At the r2SCAN+U, with faces that a learned potential relaxed and DFT didn't level, CrVO3 in P2/c (face: (1 0 0)) shows a 5 nm particle formation energy from slabs optimized with a machine learning potential rather than DFT of -2.292 eV atom⁻¹.